Computed values

Calculations on C₄H₁₂Br₄FeP (space group F-43m) (under an applied pressure of 2 GPa) with LDA yield a highest spin magnetic moment among all atomic sites of 3.543 μ_B.
With r²SCAN, we obtain for MgTa₄C₂As (space group P-6m2) an E_form of -0.51 eV per atom.
Calculations on MnTiHfCa₃O₉ (space group P3m1) with MACE-MPA-0 (machine-learned potential) (remark: without LO-TO splitting) yield a highest phonon wavenumber at q = 0 (without LO–TO splitting) of 865 cm⁻¹.
Calculations on CHN₅O₃ (space group Cc) with DD-r2SCANH yield a theoretical direct band gap of 7.114 eV.
Calculations on SnBa₂P₂ (space group Immm) with MACE-MPA-0 (machine-learned potential) (remark: without LO-TO splitting) yield a highest phonon wavenumber at q = 0 (without LO–TO splitting) of 280 cm⁻¹.
Calculations on PdTeSe (space group Pmn21) with r²SCAN yield a V/N of 23.4 Å^3/atom.
Calculations on Mo4W5 (space group P-3m1) (on the lattice of Ta4W5) with MS-B86bl yield an average DOS within approximately ±0.2 eV of the Fermi level of 0.533 states/eV per atom.
Calculations on Fe₅Ge (space group P-3m1) with PET-OMat-S (machine-learned potential) yield an E_form of -0.08 eV per atom.
With optB88-vdW, we obtain for AgKIn2O2 (space group Cm) (remark: doubtful: it relaxed to a cell whose proportions differ from the given one's by over 8%) an E_form of -1.02 eV per atom.
With r²SCAN, we obtain for Al₂GaZr (space group I4/mmm) a length of lattice vector a of 3.910 Å, a lattice constant c of 9.119 Å, a D_calc of 5.119 g cm⁻³ and a mean nearest-neighbour distance of 2.765 Å.
Calculations on ScTiPd6 (space group P4/mmm) (-2% biaxial strain in the (001) plane) with TPSS yield a theoretical energy gap of 0.00 eV.
Calculations on VNa₂S₂F (space group C2/m) with PBEsol+SOC yield a net magnetization of 0.00 μB/atom.